Crystal	Functional	Magnetic moment [μB/atom]
elpasolite K₂NaCrF₆	DFT-PBEsol	0.3